Simulation summary

SrPt8P2 (C2/m, No. 12) / DFT (r2SCAN) / nearest-neighbour Pt–P distance 2.26 Å / nearest-neighbour Sr–Pt distance 3.16 Å
Pd2Au3Al2 (C2/m, No. 12) / DFT (r2SCAN) / nearest-neighbour Pd–Al distance 2.61 Å / nearest-neighbour Au–Al distance 2.66 Å
Mg5Zn12Ga2 (C2/m, No. 12) / DFT (r2SCAN) / NN Zn–Zn separation 2.52 Å / nearest-neighbour Zn–Ga distance 2.63 Å / nearest-neighbour Mg–Zn distance 2.79 Å
CaPdNpSe3 (P21/m, No. 11) / DFT (r2SCAN) / nearest-neighbour Pd–Se distance 2.51 Å / nearest-neighbour Np–Se distance 2.80 Å / nearest-neighbour Ca–Se distance 3.01 Å
KAl2O2(PO4) (C2/c, No. 15) / DFT (r2SCAN) / nearest-neighbour P–O distance 1.53 Å / nearest-neighbour Al–O distance 1.78 Å / nearest-neighbour K–O distance 2.65 Å
CsYSiS4 (P21, No. 4) / r2SCAN+rVV10 / nearest-neighbour Si–S distance 2.10 Å / nearest-neighbour Y–S distance 2.76 Å / nearest-neighbour Cs–S distance 3.43 Å
Tl2PuSbTe4 (P2/m, No. 10) / r2SCAN+rVV10 / nearest-neighbour Sb–Te distance 3.10 Å / nearest-neighbour Pu–Te distance 3.13 Å / nearest-neighbour Tl–Te distance 3.40 Å
Nb3Mo2Rh (Cmmm, No. 65) / DFT (r2SCAN) / nearest-neighbour Nb–Mo distance 2.74 Å / nearest-neighbour Nb–Rh distance 2.79 Å
Nb2NiSe4 (C2/m, No. 12) / DFT (r2SCAN) / nearest-neighbour Ni–Se distance 2.50 Å / nearest-neighbour Nb–Se distance 2.56 Å
MoZn (I4/mmm, No. 139) / DFT (r2SCAN) / NN Mo–Mo separation 2.65 Å / NN Zn–Zn separation 2.66 Å
BaInP (P3m1) / r2SCAN+rVV10 / nearest-neighbour In–P distance 2.76 Å / nearest-neighbour Ba–P distance 3.15 Å
Ti2FeGa3 (P63/mmc, No. 194) / DFT (r2SCAN) / NN Ga–Ga separation 2.48 Å / nearest-neighbour Fe–Ga distance 2.49 Å / nearest-neighbour Ti–Ga distance 2.86 Å